Computed values

crystal	symmetry	system	theory	remark	result
Cs2TcF6	P-3m1	neutral F interstitial, 27-atom cell	SCAN	-	density of states within about 0.4 eV of the Fermi level 0.798 states/eV per atom
monoclinic Pt<sub>2</sub>CoNiAl<sub>6</sub>	#6	-	DFT-LDA	-	density of states within about 0.4 eV of the Fermi level 0.345 states/eV per atom
monoclinic SrPd	#11	-	r2SCAN meta-GGA	-	density of states within about 0.4 eV of the Fermi level 0.327 states/eV per atom
tetragonal Pd<sub>8</sub>Ge	#139	neutral Pd vacancy (next to 1 Ge and 11 Pd), supercell size: 27 atoms	HSE06 hybrid DFT	-	density of states within about 0.4 eV of the Fermi level 0.743 states/eV per atom
tetragonal Ti<sub>2</sub>RuAu	#123	-	HSE06 hybrid DFT	-	density of states within about 0.4 eV of the Fermi level 0.686 states/eV per atom
hexagonal Ta<sub>3</sub>ZnC<sub>2</sub>	#194	-	r2SCAN+SOC	-	density of states within about 0.4 eV of the Fermi level 0.371 states/eV per atom
TaCu2Al	P4/mmm	neutral Al vacancy, 32-atom cell	GGA-PBEsol	-	density of states within about 0.4 eV of the Fermi level 0.557 states/eV per atom
tetragonal La<sub>5</sub>Zn<sub>2</sub>Sn	#140	In substitutional on Zn, 1 out of 8	r2SCAN meta-GGA	-	density of states within about 0.4 eV of the Fermi level 1.089 states/eV per atom
triclinic Cu<sub>2</sub>C<sub>3</sub>S<sub>3</sub>	#2	-	GGA-PBEsol	doubtful: the average over energy may be far from the value at the Fermi level itself, and can even change the other way	density of states within about 0.4 eV of the Fermi level 0.215 states/eV per atom
tetragonal ruthenia (RuO<sub>2</sub>)	#136	P substitutional on Ru, x_P = 6.25%	GGA-PBEsol	-	density of states within about 0.4 eV of the Fermi level 0.623 states/eV per atom
tetragonal Y<sub>2</sub>Ni<sub>4</sub>GeAs<sub>3</sub>	#115	-	MS-PBEl	-	density of states within about 0.4 eV of the Fermi level 0.461 states/eV per atom
B2 IrAl	#221	-	optB88-vdW	-	density of states within about 0.4 eV of the Fermi level 0.368 states/eV per atom
tetragonal Ni<sub>9</sub>InSn<sub>2</sub>	#123	neutral Ni vacancy (site 3 of 4), supercell size: 48 atoms	SOGGA	-	density of states within about 0.4 eV of the Fermi level 1.084 states/eV per atom; spin polarisation near the Fermi level -7.25 %; net spin moment of the cell 1.954 μB; largest spin moment on one atom 0.115 μB
hexagonal Mg<sub>14</sub>ZnGa	#187	neutral Mg vacancy (next to 10 Mg and 2 Zn), supercell size: 48 atoms	HSE06 hybrid DFT	doubtful	density of states within about 0.4 eV of the Fermi level 0.309 states/eV per atom
KSr2Nb3O9	P-3m1	-	GGA-PBEsol	-	density of states within about 0.4 eV of the Fermi level 0.201 states/eV per atom
hexagonal ZrMn<sub>6</sub>AlSn<sub>5</sub>	#187	neutral Al-on-Sn antisite (site 3 of 4), supercell size: 39 atoms	GGA-PBEsol	-	density of states within about 0.4 eV of the Fermi level 0.664 states/eV per atom; spin polarisation near the Fermi level 7.17 %; largest spin moment on one atom 2.228 μB
monoclinic YCo<sub>4</sub>Ni<sub>8</sub>	#12	neutral Ni vacancy (10-fold site), supercell size: 26 atoms	HISS	-	density of states within about 0.4 eV of the Fermi level 0.257 states/eV per atom; spin polarisation near the Fermi level -11.61 %; net spin moment of the cell 25.16 μB; largest spin moment on one atom 2.126 μB
tetragonal SrSc<sub>2</sub>In<sub>3</sub>	#123	neutral Sc-on-Sr antisite, supercell size: 24 atoms	r2SCAN meta-GGA	-	density of states within about 0.4 eV of the Fermi level 0.690 states/eV per atom
triclinic HfCr<sub>3</sub>C<sub>2</sub>N<sub>2</sub>	#2	-	GGA-PBEsol	doubtful: it relaxed to a cell whose proportions differ from the given one's by over 8%	density of states within about 0.4 eV of the Fermi level 0.500 states/eV per atom
Ti2Pt9Pd	P4/mmm	Co substituting for Pt (site 3 of 4), 1 in 18	r2SCAN meta-GGA	-	density of states within about 0.4 eV of the Fermi level 0.668 states/eV per atom; spin polarisation near the Fermi level -4.95 %; largest spin moment on one atom 2.013 μB
tetragonal ScGeSe	#129	Y substitutional on Sc, x_Y = 25%	HISS	-	density of states within about 0.4 eV of the Fermi level 0.229 states/eV per atom
tetragonal ScBiSe	#129	neutral O interstitial, supercell size: 24 atoms	MS-PBEl	-	density of states within about 0.4 eV of the Fermi level 0.380 states/eV per atom
tetragonal CaScSb	#129	neutral Xe interstitial, supercell size: 24 atoms	HSE06 hybrid DFT	-	density of states within about 0.4 eV of the Fermi level 0.518 states/eV per atom
hexagonal Ta<sub>2</sub>IrGa<sub>3</sub>	#194	neutral Ga vacancy, supercell size: 36 atoms	r2SCAN meta-GGA	doubtful: the average over energy may be far from the value at the Fermi level itself, and can even change the other way	density of states within about 0.4 eV of the Fermi level 0.497 states/eV per atom
Pt5NiAl9	P3m1	neutral Al vacancy (site 1 of 9), 45-atom cell	vdW-DF-C09	-	density of states within about 0.4 eV of the Fermi level 0.243 states/eV per atom
tetragonal SrPt<sub>2</sub>GaAl	#119	Au substitutional on Pt, 1 out of 10	r2SCAN meta-GGA	-	density of states within about 0.4 eV of the Fermi level 0.438 states/eV per atom
trigonal MgAl<sub>23</sub>N<sub>16</sub>As<sub>8</sub>	#156	-	HSE12s	-	density of states within about 0.4 eV of the Fermi level 0.059 states/eV per atom
La2Ir4Sn3Sb	C222	Gd substituting for La, 1 in 6	r2SCAN meta-GGA	-	density of states within about 0.4 eV of the Fermi level 0.447 states/eV per atom; spin polarisation near the Fermi level 0.21 %; net spin moment of the cell 7.139 μB; largest spin moment on one atom 7.154 μB
tetragonal nickel disilicide (NiSi<sub>2</sub>)	#139	(001) biaxial strain, ε<sub>∥</sub> = -0.75%	DFT-LDA	-	density of states within about 0.4 eV of the Fermi level 0.284 states/eV per atom
Cu2Al3	P-3m1	Li substituting for Cu, 1 in 12	DFT-LDA	-	density of states within about 0.4 eV of the Fermi level 0.287 states/eV per atom
tetragonal CrCuAl<sub>2</sub>	#123	neutral Al-on-Cr antisite, supercell size: 32 atoms	WC	-	density of states within about 0.4 eV of the Fermi level 0.554 states/eV per atom; spin polarisation near the Fermi level -1.95 %; net spin moment of the cell 11.62 μB; largest spin moment on one atom 1.900 μB
rhombohedral TiNb<sub>2</sub>Ru<sub>4</sub>Al	#166	neutral Ti-on-Nb antisite, supercell size: 32 atoms	r2SCAN+SOC	-	density of states within about 0.4 eV of the Fermi level 0.434 states/eV per atom